Calculated properties

MoO₂Cl₂(ads) → MoOCl₂(ads) + O(ads) on the Mo(111) surface | rev-vdW-DF2 (remark: this method puts whole depositions too far uphill) | ΔEr (each adsorbed species calculated separately): -0.16 eV
clean (110) facet of W, reaction MoF6 → MoF5* + F* at a full inhibitor layer of 3-hexyne (bound by hexyne → C6H9* + ½ H2; 3.4 per nm²), simulation cell cross-section 1.48 nm² | rev-vdW-DF2//r²SCAN+rVV10 (remark: not checked against measurements; a product has no bond to the surface, and might desorb) | ΔE_rxn (separated reactants → adsorbed products): -1.03 eV
SiCl₂F_ads → SiClF_ads + Cl_ads on silicon-terminated TiSi₂(111) with the C54 structure | r²SCAN+rVV10//rev-vdW-DF2 (remark: not checked against measurements) | ΔEr (each adsorbed species calculated separately): 0.16 eV
amorphous HfO₂ with 6.7 OH per 100 Å² of surface, reaction O-H* + Hf(NMe2)4 → O-Hf(NMe2)3* + HNMe2 (Hf(NMe2)4 = tetrakis(dimethylamido)hafnium) at a full inhibitor layer of ethanethiol (bound by EtSH + OH* → C2H5S* + H2O; 3.3 per nm²), simulation cell cross-section 1.19 nm² | rev-vdW-DF2//r²SCAN+rVV10 (remark: not checked against measurements; one patch of a glass that a learned potential made) | ΔE_rxn (separated reactants → adsorbed products): -0.53 eV | ΔE_rxn (separated reactants → separated products): -0.81 eV
amorphous SiO2 with 4.1 Si-CH3 per nm², reaction C-H* + RuO4 → C-(RuO4·H)*, 1.45 nm² cell | rev-vdW-DF2//r²SCAN+rVV10 (remark: not checked against measurements; may include the release of crowding strain; one patch of a glass that a learned potential made; the slab may have a lower form) | adsorbed-product state energy with respect to the isolated reactants (with annealing of the surface): -0.81 eV
a-Si₃N₄ slab terminated by NH₂ (4.3 nm⁻²) and NH (4.3 nm⁻²), reaction PhCOOH → C7H5O2* + H* (by O-H scission, opening one of the surface's Si-N bonds; PhCOOH = benzoic acid), simulation cell cross-section 1.16 nm² | HSE06-D3(BJ)//r²SCAN+rVV10 (remark: not checked against measurements; its edge-sharing tetrahedra may be unusually reactive; one patch of a glass that a learned potential made; the slab has a lower form) | ΔE_rxn (separated reactants → adsorbed products): -1.33 eV
CH₃C(CH₂)(CH₃)N* dissociation to CH₃C(CH₂)CH₃* and N* on β-Mo₂N(001) (Mo/N termination) | rev-vdW-DF2 (remark: not checked against measurements) | ΔEr (each adsorbed species calculated separately): -0.37 eV
reaction AlH2(CH3CH(CH3)O)* → AlH(CH3CH(CH3)O)* + H* on Al-terminated γ-TiAl(110) | r²SCAN+rVV10//rev-vdW-DF2 (remark: this method puts whole depositions too far uphill; the slab's lower magnetic state isn't used) | ΔEr (each adsorbed species calculated separately): -0.48 eV